When As at the N position adjacent to P at the N position (AsN–PN) in α-gallium nitride (charge +1, spin 1/2, about C1 symmetry, nucleus: Ga with 3 N at 1.92 Å and 1 As at 2.35 Å, 2.35 Å from the atom with the most spin) is calculated with HSE06 hybrid DFT (remark: the isotropic part lacks core polarization), the ⁶⁹Ga A-tensor eigenvalue of least magnitude is 43.8 MHz, the ⁶⁹Ga principal hyperfine coupling constant (second largest in magnitude) is 44.8 MHz and the largest-magnitude principal value of the ⁶⁹Ga hyperfine tensor is 127 MHz.